Calculations on the point defect V_{Zn}× in Ca2Pd3Zn (R-3m, #166) (24-atom cell, μ_i = μ_i(pure element)) with DFT-HSE06 (remark: doubtful: it includes the strain energy of another functional's geometry) yield a defect formation enthalpy ΔH_f of 1.81 eV.
Calculations on a neutral S vacancy (site 2 of 2) in Pb7S3Se4 (C2/m) (42-atom cell, from the pure elements) with DFT (LDA) (remark: doubtful: it includes the strain energy of another functional's geometry) yield a defect formation enthalpy ΔH_f of 2.55 eV.
Calculations on the point defect S_{Te}× in Pt2S2SeTe (P2/m, #10) (24-atom cell, μ_i = μ_i(pure element)) with rVV10 yield a defect formation enthalpy ΔH_f of -0.25 eV.
Calculations on the point defect H_{i}× in CaYIr4 (F-43m, #216) (24-atom cell, μ_i = μ_i(pure element)) with DFT (LDA) (remark: doubtful: it includes the strain energy of another functional's geometry) yield a defect formation enthalpy ΔH_f of -0.33 eV.
With DFT-PBEsol, we obtain for the point defect V_{B}× (site 4 of 4) in GaB2P3 (Cm, #8) (24-atom cell, μ_i = μ_i(pure element)) (remark: doubtful: the cell, or its vacuum, may be too small for this result) a defect formation enthalpy ΔH_f of 2.10 eV.
With DFT-HSE06, we obtain for a neutral Rh vacancy in Ir2Rh (P4/mmm) (54-atom cell, Ir-rich) (remark: doubtful: it includes the strain energy of another functional's geometry) a defect formation enthalpy ΔH_f of 2.59 eV.
Calculations on the point defect Ge_{i}× in Ti4GeC2P (P-6m2, #187) (32-atom cell, μ_i = μ_i(pure element)) with DFT-PBEsol yield a defect formation enthalpy ΔH_f of 2.91 eV.
With DFT (LDA), we obtain for a neutral Na-on-Ag antisite in NaAgF4 (I4/mcm) (24-atom cell, from the pure elements) (remark: doubtful: the cell, or its vacuum, may be too small for this result) a defect formation enthalpy ΔH_f of -0.04 eV.
With optB88-vdW, we obtain for the point defect Pt_{i}× in Ba2IrPt3Ge4 (P-4m2, #115) (30-atom cell, μ_i = μ_i(pure element)) (remark: doubtful: it includes the strain energy of another functional's geometry) a defect formation enthalpy ΔH_f of 2.09 eV.
Calculations on the point defect W_{Ta}× in TaW2Mo (Immm, #71) (36-atom cell, μ_i = μ_i(pure element)) with DFT-PBEsol yield a defect formation enthalpy ΔH_f of 0.34 eV.
Calculations on a neutral Ni vacancy (10-fold site) in LaNb2Ni9 (C2/m) (36-atom cell, from the pure elements) with DFT-HSE06 (remark: doubtful: it includes the strain energy of another functional's geometry) yield a defect formation enthalpy ΔH_f of 1.41 eV.
With DFT-r2SCAN, we obtain for the point defect V_{Ni}× in IrNiCu2Al4 (Cmm2, #35) (32-atom cell, μ_i = μ_i(pure element)) a defect formation enthalpy ΔH_f of 1.85 eV.